Heusler LiNi2Ge, Pt-on-Ni substitution, 1 of 16 replaced by OFR2 (remark: doubtful: it includes the strain energy of another functional's geometry) -> substitutional energy -0.33 eV